DFT results

| formula | symmetry | case | method | remark | result |
|---|---|---|---|---|---|
| PdCl2 | - | neutral Cl vacancy in a sheet, 36-atom cell | r2SCAN | - | ionization potential 6.22 eV |
| (0001) hexagonal ZrZn<sub>3</sub> surface | #194 | 4.3-Å-thick slab | PBEsol | doubtful | mean density of states in a window of roughly ±0.2 eV centred on E<sub>F</sub> 0.829 states/eV per atom |
| monoclinic HfGe<sub>2</sub>SiO<sub>8</sub> | #6 | Sb<sub>Si</sub> center, substitution level 1/4 | r2SCAN | - | substitution energy E<sub>sub</sub> 4.97 eV |
| rhombohedral LaPdAuAg | #160 | - | PBEsol | - | lowest zone-center optical phonon frequency (negative if imaginary) 55.32 cm-1 |